MACE-MPA-0 (machine-learned potential) run on KErH2 [P-3m1, trigonal] finished: V/N = 21.6 A^3/atom
LDA run on SiSn [Pmma, orthorhombic], -1.6% biaxial strain in the (001) plane (remark: without LO-TO splitting) finished: maximum zone-center phonon frequency (no LO-TO splitting) = 433 cm-1
GGA-PBEsol run on Ti2InC [P63/mmc], at 9 GPa finished: lowest zone-center optical phonon frequency (negative if imaginary) = 75.16 cm-1
GGA-PBEsol run on GeSi2N4 [Pm, monoclinic], -3% biaxial strain in the (100) plane finished: strain energy = 26.88 meV atom⁻¹, direction-averaged in-plane stress σip (positive for tension) = -13.27 GPa